With r²SCAN, we obtain for AgPtF6 [P-1] a F_vib(50 K) of 51 meV atom⁻¹, a F_vib(100 K) of 48 meV atom⁻¹, a F_vib(200 K) of 33 meV atom⁻¹, a F_vib(298 K) of 9 meV atom⁻¹, a F_vib(600 K) of -102 meV atom⁻¹ and a F_vib(1000 K) of -306 meV atom⁻¹.
With r²SCAN, we obtain for ZrCo2Si2 [I4/mmm] a F_vib(50 K) of 52 meV atom⁻¹, a F_vib(100 K) of 51 meV atom⁻¹, a F_vib(200 K) of 41 meV atom⁻¹, a F_vib(298 K) of 23 meV atom⁻¹, a F_vib(600 K) of -73 meV atom⁻¹ and a F_vib(1000 K) of -258 meV atom⁻¹.
Calculations on BaGa2H2 [P-3m1] with r²SCAN yield a F_vib(50 K) of 88 meV atom⁻¹, a F_vib(100 K) of 85 meV atom⁻¹, a F_vib(200 K) of 70 meV atom⁻¹, a F_vib(298 K) of 47 meV atom⁻¹, a F_vib(600 K) of -54 meV atom⁻¹ and a F_vib(1000 K) of -238 meV atom⁻¹.
Calculations on Ti8ON4 [P-4m2] with r²SCAN yield a F_vib(50 K) of 66 meV atom⁻¹, a F_vib(100 K) of 65 meV atom⁻¹, a F_vib(200 K) of 58 meV atom⁻¹, a F_vib(298 K) of 43 meV atom⁻¹, a F_vib(600 K) of -38 meV atom⁻¹ and a F_vib(1000 K) of -202 meV atom⁻¹.